With r²SCAN on HSE06 geometries, we obtain for F on N's site next to a vacancy of Ga in wurtzite GaN in P63mc (charge +2, spin 3/2, about Cs symmetry, nucleus: Ga with 4 N at 1.93 to 1.94 Å, 1.94 Å from the atom with the most spin, mean of 2 alike) (remark: a state with opposed spins is lower; the ground state is unsure) a ⁶⁹Ga quadrupole coupling constant of 8.42 MHz and a local spin population from Voronoi analysis of -0.004 electrons.